Compound; Symmetry; System; Theory; Remark; Displacement d_max of the most displaced host atom [Å]
Ge₂PbSr₂; Cmmm; neutral O interstitial defect, calculated in a cell of 30 atoms; r2SCAN; -; 0.380
C₂N₅V₂Zr₅; P1; neutral N vacancy (site 3 of 5), calculated in a cell of 28 atoms; r2SCAN; doubtful: the cells may differ in a second way, such as a distortion that only some of them made, so their differences needn't come from the stated change; 0.168
magnesium chromate; C2/m; neutral O self-interstitial, calculated in a cell of 24 atoms; HSE06; -; 0.516
GePd₄; Cmmm; neutral H interstitial defect, calculated in a cell of 30 atoms; r2SCAN; -; 0.054
Cu₃ScY₂; P4/mmm; neutral Y vacancy, calculated in a cell of 24 atoms; r2SCAN; -; 0.858
Bi₂CaO₆; P4₂/mnm; neutral H interstitial defect, calculated in a cell of 36 atoms; r2SCAN; -; 0.414
CaLa₃Se₄; Cmmm; neutral Se self-interstitial, calculated in a cell of 32 atoms; r2SCAN; -; 0.330
CGa₆Ta₁₀; P3̄1m; neutral O interstitial defect, calculated in a cell of 34 atoms; r2SCAN; -; 0.120
Au₃In₄Sn₂; P3̄m1; neutral Sn self-interstitial, calculated in a cell of 36 atoms; r2SCAN; -; 0.176
LuPt₂Si₂; P4/nmm; neutral Lu self-interstitial, calculated in a cell of 30 atoms; r2SCAN; -; 2.465
PbOsO3; I41/amd; neutral Os interstitial, 40-atom cell; r2SCAN; -; 1.052
Rh₈Sb₂Zr; Immm; neutral Zr self-interstitial, calculated in a cell of 33 atoms; r2SCAN; -; 0.141
Ge₃Sc₁₀Te₃; P6̄2m; neutral antisite Sc on the Te sublattice, calculated in a cell of 32 atoms; r2SCAN; -; 0.235
Ga4NAs3; Amm2; neutral Ga interstitial, 32-atom cell; r2SCAN; -; 1.618
ordered Sr₀.₅Ca₀.₅O; P4/mmm; neutral Ca self-interstitial, calculated in a cell of 32 atoms; r2SCAN; -; 0.594
Mg₂OS; Pmmn; neutral H interstitial defect, calculated in a cell of 32 atoms; r2SCAN; -; 0.304